Simulation summary

crystal	space group	case	theory	remark	result
zinc-blende GaP	F-43m	Mg on Ga's site next to Mg on Ga's site, charge -1, spin 1/2, about C2v symmetry, nucleus: P with 4 Ga at 2.36 to 2.37 Å, 7.71 Å from the atom with the most spin, mean of 2 alike	PBEsol on HSE06 geometries	probably depends on the cell's size	local spin population from Voronoi analysis 0.024 electrons
beta-gallium oxide	C2/m, monoclinic	Hf$_{\mathrm{Ga}}$–Mg$_{\mathrm{Ga}}$ center, charge +1, spin 1/2, on the Ga site with 6 O at a mean 2.00 Å and the Ga site with 6 O at a mean 2.00 Å, about C1 symmetry, nucleus: Ga with 6 O at 1.93 to 2.09 Å, 2.09 Å from the atom with the most spin	PBEsol on HSE06 geometries	-	e²qQ/h for ⁶⁹Ga 12.9 MHz; local spin population from Voronoi analysis -0.005 electrons
In-Ga-O in the amorphous phase (In:Ga at. ratio 2:1)	-	In atom (bonded to 6 O at 2.09 to 2.31 Å), quenched, defect-free, sample ID 5	HSE06 on r²SCAN geometries	such values missed their lab check, which had only other elements; a learned potential made the glass	¹¹⁵In nuclear quadrupole coupling constant (C_Q) 164 MHz
amorphous In-Ga-Zn oxide (In:Ga:Zn = 2:3:1)	-	In atom (bonded to 5 O; 3.14 Å from the defect) at an O vacancy (charge +2; the missing O was bonded to 1 In and 2 Ga; nearest metals Ga at 2.2 Å, In at 2.2 Å, Ga at 2.8 Å, Zn at 3.0 Å and In at 3.1 Å)	HSE06 on r²SCAN geometries	such values missed their lab check, which had only other elements; a learned potential made the glass; the sign means little, as η is near 1	¹¹⁵In nuclear quadrupole coupling constant (C_Q) -165 MHz
2H-WSe2	P63/mmc	O on Se's site next to a vacancy of Se, 2H polytype, at the measured lattice, charge 0, C3v symmetry, local vibrational mode: the highest of 2	r²SCAN	-	proportion of the vibrational mode's kinetic energy localised on the oxygen of the defect 0.93; squared amplitude of the normalized mass-weighted eigenvector on a W atom 2.05 Å from the defect O, largest of 3 such values 0.02; kinetic energy fraction of the mode localized on the 2nd largest contributor of the 3 W neighbors at 2.05 Å from the defect O 0.02; mode KE fraction on one W at 2.05 Å from defect O (3rd highest of 3 values) 0.02; angle between the c axis and the displacement of the defect O atom 0 degrees
Zn-substituted polar orthorhombic ZrO$_{2}$ with Zn on 3.12% of cation sites and 1.56% of the O sites vacant to compensate it	-	(111) film, 0% biaxial strain, Zr$_{31}$ZnO$_{63}$ SQS cell, homogeneous polarization switching via the tetragonal phase	r²SCAN+rVV10	not checked against measurements	polarisation switching barrier 29.5 meV per formula unit; energy of the switched state referenced to the as-built state, dopants staying on the same sites 8.0 meV per formula unit; spontaneous polarization P$_{s}$ (half the switched charge along c) 48.8 μC/cm2; spontaneous polarization along the film normal 28.5 μC/cm2
exchange reaction MoH$_{3}$Cl$_{2}$(g) + SiH$_{4}$(g) → MoH$_{4}$Cl(g) + SiH$_{3}$Cl(g)	-	-	PW6B95-D3(BJ)//ωB97X-D3(BJ)	not checked against measurements; the saddle lies below the separated products; a lower saddle may exist	Δ‡H at 298 K (doublet PES, referenced to separated reactants) 57.7 kJ/mol
Zn on Hf's site near the interface of amorphous HfO2 on amorphous InGaZn4O7	-	1.0 Å into the amorphous HfO2 from interface 2, at a site bonded to 7 O	HSE06	one site in one model; this method missed its lab check	isotropic part of the 17O hyperfine tensor at the atom with the largest spin, charge state +1 -49.7 MHz